First-principles data

- Mg$_{4}$Au$_{2}$Zn (space group R$\bar{3}$m): optB86b-vdW D(E) averaged from about 0.4 eV below to about 0.4 eV above E$_{F}$ 0.317 states/eV per atom
- Hf4Bi2SbP (space group P-3m1), Zr substituting for Hf (3-fold site), 25% Zr: r²SCAN D(E) averaged from about 0.4 eV below to about 0.4 eV above E$_{F}$ 0.307 states/eV per atom
- CaYAuGe (space group F$\bar{4}$3m), Ga-on-Ge substitution (Ga$_{\mathrm{Ge}}$), 1 out of 8: PBEsol D(E) averaged from about 0.4 eV below to about 0.4 eV above E$_{F}$ 0.340 states/eV per atom
- Zr2TiVN4 (space group R3m): r2SCAN+rVV10 D(E) averaged from about 0.4 eV below to about 0.4 eV above E$_{F}$ 0.501 states/eV per atom
- ZrTiCu$_{2}$Si$_{4}$ (space group P4mm), neutral vacant Ti site (Vac$_{\mathrm{Ti}}$), supercell of 32 atoms: HSE12s D(E) averaged from about 0.4 eV below to about 0.4 eV above E$_{F}$ 0.332 states/eV per atom
- CoPtNi$_{2}$Al$_{4}$ (space group I4/mmm), neutral vacant Al site (Vac$_{\mathrm{Al}}$), supercell of 32 atoms: HSE06 D(E) averaged from about 0.4 eV below to about 0.4 eV above E$_{F}$ 0.203 states/eV per atom, spin polarization near E$_{F}$ 22.39 %, net magnetic moment of the simulation cell (spin only) 7.272 μ_B, largest local magnetic moment (spin contribution) 1.583 μ_B
- rock-salt InP (space group Fm-3m), Sn substituting for P, 1 in 27: HSE06 (remark: doubtful) D(E) averaged from about 0.4 eV below to about 0.4 eV above E$_{F}$ 0.318 states/eV per atom
- Pt$_{5}$S$_{5}$Se$_{4}$Te (space group P3m1), neutral vacant Se site (Vac$_{\mathrm{Se}}$) (site 4 of 4), supercell of 45 atoms: GFN1-xTB (tight binding) D(E) averaged from about 0.4 eV below to about 0.4 eV above E$_{F}$ 0.312 states/eV per atom
- Hf$_{4}$CuS$_{8}$ (space group I$\bar{4}$m2), neutral vacant Hf site (Vac$_{\mathrm{Hf}}$), supercell of 26 atoms: mBEEF D(E) averaged from about 0.4 eV below to about 0.4 eV above E$_{F}$ 0.369 states/eV per atom
- Zr$_{2}$InGa$_{2}$ (space group P4/mbm), Si-on-Ga substitution (Si$_{\mathrm{Ga}}$), 12.5% Si doping: HSE06 D(E) averaged from about 0.4 eV below to about 0.4 eV above E$_{F}$ 0.431 states/eV per atom
- V3Mn (space group Pm-3n), neutral Mn vacancy, 32-atom cell: PBEsol D(E) averaged from about 0.4 eV below to about 0.4 eV above E$_{F}$ 1.111 states/eV per atom
- SrPt$_{3}$P (space group C2/m), neutral Ar interstitial (Ar$_{\mathrm{i}}$), supercell of 30 atoms: rev-vdW-DF2 D(E) averaged from about 0.4 eV below to about 0.4 eV above E$_{F}$ 0.339 states/eV per atom